Computed values

Ne + Rh system (two neutral atoms in free space), lowest electronic state found, the interaction energy over the bare nuclei's repulsion / scalar-relativistic r2SCAN (remark: not checked against measurements) / φ(r = 0.2 Å) 0.260 / φ(r = 0.25 Å) 0.201 / φ(r = 0.3 Å) 0.157 / φ(r = 0.35 Å) 0.125 / φ(r = 0.4 Å) 0.103 / φ(r = 0.45 Å) 0.0846
Al + Se system (two neutral atoms in free space), lowest electronic state found, the interaction energy over the bare nuclei's repulsion / scalar-relativistic r2SCAN (remark: not checked against measurements; the basis may hold a barely bound electron too tightly) / φ(r = 0.6 Å) 0.0490